First-principles data

## BaHfSe3 (space group P-1)
r2SCAN+rVV10 results
distance to the next valence band: 0.01 eV

## C8H11Cl2CuN2 (space group P-1)
r2SCAN+rVV10 results
distance to the next valence band: 0.19 eV

## C10H4S4 (space group C222_1)
r2SCAN+rVV10 results
distance to the next valence band: 0.00 eV

## C22H14N2 (space group P-1)
r2SCAN+rVV10 results
distance to the next valence band: 0.53 eV

## Sr2SeAt2 (space group P-3m1)
r2SCAN+rVV10 results
distance to the next valence band: 0.00 eV

## TaMnIrAl (space group F-43m)
r2SCAN results
distance to the next valence band: 0.00 eV

## BaNbAsO6 (space group P312)
r2SCAN results
distance to the next valence band: 0.23 eV

## KSr2YBr8 (space group P2/m)
r2SCAN+rVV10 results
distance to the next valence band: 0.15 eV

## Ba6Te5S (space group C2/m)
r2SCAN+rVV10 results
distance to the next valence band: 0.00 eV

## Sr3Sc2O5Cl2 (space group I4/mmm)
r2SCAN results
distance to the next valence band: 0.01 eV

## NaAuC2 (space group P4/mmm)
r2SCAN results
distance to the next valence band: 0.00 eV

## BiCdSe2I (space group C2/m)
r2SCAN+rVV10 results
distance to the next valence band: 0.10 eV

## Sr2ScTaO6 (space group C2/m)
r2SCAN results
distance to the next valence band: 0.07 eV

## Li9NS3 (space group Pm-3m)
r2SCAN results
distance to the next valence band: 0.00 eV

## CuAlBr3Cl (space group P1)
r2SCAN+rVV10 results
distance to the next valence band: 0.01 eV

## Rb3Ge2Cl7 (space group I4/mmm)
r2SCAN+rVV10 results
distance to the next valence band: 0.52 eV